Calculated properties

zirconia (ZrO2) (Pca21) / DFT (PBEsol) (remark: doubtful: it includes the strain energy of another functional's geometry) / formation energy: -3.52 eV per atom [measured: ZrO2 (monoclinic, P21/c): formation enthalpy = -258.5 kcal/mol (298 K)]